An Al atom (in CH3AlClO3; bonded to C and Cl, and to 3 O of the surface) of the adsorbed product of the step O-AlMeCl* + O3 → O-AlCl(CH2-OOOH)* (earlier: AlMe2Cl monomer binds at O-H and loses Me as CH4) on hydroxylated α-Al2O3(0001), with 15.3 bridging OH per nm² (coverage 0.73 per nm²) was studied in PBEsol ΔSCF on r²SCAN+rVV10 geometries (remark: its lab check passed, but had no case like this; the product may have lower forms), where its aluminum 2p3/2 core-electron binding energy shift (ΔCEBE) from the same level in the substrate equals 0.54 eV.